DFT results

[r2SCAN] (111)-oriented NaCl-type ytterbium(II) sulfide surface, terminated by half a plane of S, with Yb beneath: isotropic surface stress f (tensile positive) = -0.6 N/m
[r2SCAN] (100)-oriented PtSiY surface (Pnma, orthorhombic), terminated by half a plane of Y, with Si, Pt, Pt, Si and 2 Y beneath: isotropic surface stress f (tensile positive) = 1.4 N/m
[r²SCAN+rVV10] (001)-oriented Bi6CaLa surface (P4/mmm, tetragonal), terminated by half a plane of CaBi, with 2 Bi beneath: isotropic surface stress f (tensile positive) = 0.3 N/m
[r²SCAN+rVV10] barium ditelluride (BaTe2) (I4/mcm, tetragonal), (112)-oriented surface, terminated by half a plane of Ba2Te2, with Te beneath: isotropic surface stress f (tensile positive) = 0.8 N/m
[r²SCAN+rVV10] strontium triarsenide (SrAs3) (C2/m, monoclinic), (110)-oriented surface, As-terminated, with Sr beneath: isotropic surface stress f (tensile positive) = 0.6 N/m
[r²SCAN+rVV10] (010)-oriented Ga2InSb3 surface (Cc, monoclinic), InGaSb-terminated, with Sb beneath: isotropic surface stress f (tensile positive) = 0.4 N/m
[r2SCAN] (001)-oriented AuInSr surface (Pnma, orthorhombic), In-terminated, with Au beneath: isotropic surface stress f (tensile positive) = 1.0 N/m
[r2SCAN] (001)-oriented beta-strontium disilicide surface (I4_1/amd, tetragonal), Si-terminated, with Sr beneath: isotropic surface stress f (tensile positive) = 1.0 N/m
[r2SCAN] (010)-oriented Al6Fe5Mn surface (Cmmm, orthorhombic), Fe2Al2-terminated, with MnFeAl2 beneath: isotropic surface stress f (tensile positive) = 3.1 N/m
[r²SCAN+rVV10] (112)-oriented ordered ZnTe0.5Se0.5 surface (P-4m2, tetragonal), Zn2TeSe-terminated, with Zn2TeSe beneath: isotropic surface stress f (tensile positive) = 0.4 N/m
[r2SCAN] (100)-oriented In9Ni4Y11 surface (Cmmm, orthorhombic), terminated by 2 In (out of Ni2In2), with half a plane of Y, Y, 2 Ni (out of Ni2In2) and 2 In beneath: isotropic surface stress f (tensile positive) = 0.4 N/m
[r2SCAN] Hf2CN (R-3m), (10-14) surface, ending in Hf2CN over Hf2CN: isotropic surface stress f (tensile positive) = 3.4 N/m